Computed values

[PBEsol] W2O3S3 [Cmmm]: atomic volume = 19 Å^3/atom
[SevenNet-l3i5 (machine-learned potential)] NaAg₂SbS₄ [I-42m, tetragonal]: atomic volume = 26 Å^3/atom